At the HSE level, the neutral Ti vacancy (6-fold site) in BaTi2AlO6 in Cm, No. 8 (30-site supercell, all Δμ = 0 relative to the elemental phases) (remark: doubtful: it includes the strain energy of another functional's geometry) shows a formation enthalpy of 5.5 eV.
According to HLE16, Y2AlGaO6 in P21/c has an electron effective mass of 0.67 m_0.
According to GGA-PBEsol, CaMgB8 in Pmn2_1, No. 31 has an atomic volume of 9 Å^3/atom.
At the r²SCAN level, a neutral Y vacancy (13-fold site) in Y9Al3N2 in P-3m1 (28-atom cell, from the pure elements) shows a formation enthalpy of 1.7 eV.
At the HSE level, a (110) film of LaCN2F (about 13 Å thick (on the ordered crystal's own axes), with Cl for the outermost F) shows an EA of 2.8 eV.
At the BLYP level, Cd2SeTe in Pmn2_1, No. 31 shows a formation energy per atom of -0.6 eV per atom.
At the LDA level, a neutral P-on-Ga antisite (site 3 of 4) in InGa7P7As in Cm, No. 8 (32-site supercell, all Δμ = 0 relative to the elemental phases) (remark: doubtful: it includes the strain energy of another functional's geometry) shows a formation enthalpy of 2.5 eV.
According to BEEF-vdW, a 2D form of Hf3Ti2S10 in C2/m, No. 12 (1 ML) (remark: doubtful: it includes the strain energy of another functional's geometry) has a formation energy per atom of -1.5 eV per atom.
According to MS-B86bl, the neutral Al vacancy (12-fold site) in PtAl3 in Cmcm, No. 63 (32-atom simulation cell) has a D(E) averaged from about 0.4 eV below to about 0.4 eV above E_F of 0.305 states/eV per atom.
At the r²SCAN level, an I-on-Te substitution (site 2 of 2) in a sheet of Mo5S7SeTe2 (dopant: I, 25%) shows a net magnetic moment of the simulation cell (spin only) of 1 Bohr magnetons and a highest spin moment of any atom of 0.418 Bohr magnetons.
According to HSE, LaIr2GeP in Cmme, No. 67 has a D(E) averaged from about 0.4 eV below to about 0.4 eV above E_F of 0.357 states/eV per atom.
According to SOGGA11, a Bi-on-Te substitution in strontium tellurite in P2_1/c, No. 14 (1 of 8 replaced) has a net magnetic moment of the simulation cell (spin only) of 1 Bohr magnetons and a highest spin moment of any atom of 0.209 Bohr magnetons.